Simulation summary

Compound  Space group  Case  Method  Mean outward relaxation of the nearest neighbours around the defect [Å]  Maximum displacement of a host atom from its unrelaxed position [Å]
ordered Ga0.25Al0.75As  R3m, rhombohedral  Ga_Al^{0} (site 1 of 3), -2% biaxial strain in the (0001) plane (cubic {111}), 32-atom supercell  DFT-PBEsol  -0.001  0.004
AgRhF5  C2/c  neutral F vacancy (site 3 of 3), 28-atom cell  DFT (r2SCAN)  -0.085  1.109
Ta2Se9  P-1  neutral Se vacancy (site 7 of 9), 44-atom cell  r2SCAN+D3(BJ)  -0.518  1.577
Ag6Ba2As5  I4/mmm, tetragonal  V_As^{0} (site 1 of 3), 26 atoms per supercell  DFT (r2SCAN)  -0.214  0.217